First-principles data

r²SCAN+rVV10 on r²SCAN geometries run on amorphous GeSe2 with one added Rh atom, charge state -1, EF at midgap, averaged over the lowest-energy site of each cell (remark: not checked against measurements; a learned potential made the glass; the guest binds to a flaw of the glass in some cells) finished: solution energy with bulk rhodium as the reference state = -0.62 eV, E_sol vs. isolated Rh atom = -6.41 eV
r²SCAN on r²SCAN+rVV10 geometries run on amorphous Y2Si2O7, one Kr atom, at one cell's lowest site, centred 2.44 Å from the nearest atom of the undisturbed glass, closest contact Kr to O 2.82 Å (remark: not checked against measurements; a learned potential made the glass; bonds of the glass change) finished: solution energy E_sol (gas-phase reference, negative = bound) = 1.25 eV
RPBE on rescaled r²SCAN geometries run on Ni3Al [Pm-3m], interstitial P, most stable site, P next to 6 Ni, P taken from P2 gas (remark: not checked against measurements; run without spin, though r2SCAN would give the crystal moments) finished: energy of solution ΔE_sol (ZPE not included) = -0.43 eV, solution energy E_sol with r²SCAN ZPE = -0.36 eV
r²SCAN run on amorphous Ge2As3Se5 with one added Co atom, charge 0 e, most stable site in each amorphous cell, cell-averaged (remark: not checked against measurements; a learned potential made the glass; the guest binds to a flaw of the glass in some cells; the glass settled further in some cells) finished: solution energy with bulk cobalt as the reference state = 0.18 eV, E_sol vs. isolated Co atom = -4.45 eV
PBEsol on r²SCAN geometries run on CTa2 [P-3m1], Rh_Ta center (remark: not checked against measurements) finished: solution energy of Rh relative to bulk Rh and bulk Ta = 1.78 eV
r²SCAN+rVV10 on rescaled r²SCAN geometries run on Al [Fm-3m], S trapped at a vacancy, S neighboring 9 Al, incl. vacancy formation, μ_S from H2S with H2 as product (remark: not checked against measurements) finished: energy of solution ΔE_sol (ZPE not included) = 0.84 eV, solution energy E_sol with r²SCAN ZPE = 0.73 eV
PBEsol on r²SCAN geometries run on B2Zr [P6/mmm], Ti_Zr center, rich limits from the elemental reference phases or the onset of spontaneous vacancy formation, neglecting secondary compound phases (remark: not checked against measurements; may not be converged with the cell's size) finished: heat of solution of bulk titanium at the Zr-rich limit = 0.30 eV, heat of solution of bulk titanium at the B-rich limit = -2.94 eV
optB86b-vdW on r²SCAN geometries run on NTi2 [P42/mnm], Sb_i center (remark: not checked against measurements) finished: E_sol(Sb) vs. bulk Sb = 5.48 eV
r²SCAN run on NTa2 [P-31m], Rh_N center, energetically preferred site among the inequivalent ones (remark: not checked against measurements) finished: Rh impurity formation energy, referenced to bulk Rh and N2 = 6.91 eV
r²SCAN run on CNTi2 [I41/amd], Au_Ti center, alloy with an ordered atomic arrangement (remark: not checked against measurements) finished: solution energy of Au relative to bulk Au and bulk Ti = 8.23 eV
r²SCAN+rVV10 on rescaled r²SCAN geometries run on Mo3Si [Pm-3n], interstitial He, most stable site, He taken from He gas (remark: not checked against measurements) finished: energy of solution ΔE_sol (ZPE not included) = 5.62 eV, solution energy E_sol with r²SCAN ZPE = 5.72 eV
PBEsol on r²SCAN geometries run on amorphous TiSi2O6 with one added Ir atom, charge state +1, EF at midgap, averaged over the lowest-energy site of each cell (remark: not checked against measurements; a learned potential made the glass) finished: solution energy with bulk iridium as the reference state = 3.19 eV, E_sol vs. isolated Ir atom = -5.18 eV